MnV₂ in #139 | PBEsol+DMFT | largest lasting moment of a d shell in the paramagnet 0.113 μB | largest instantaneous moment of a d shell 1.874 μB | mass enhancement of the quasiparticles 1.232
SnBaF₆ in #225 | DFT-r2SCAN | computed band gap 6.75 eV
CO₂ phase III, under uniaxial strain of -1.2% in the [100] direction | r2SCAN-L | computed band gap 6.83 eV
MgIn₂SiSn₂ in #72, using the MgIn₂GaSn₂ cell parameters | SOGGA11 | density of states within about 0.4 eV of the Fermi level 0.393 states/eV per atom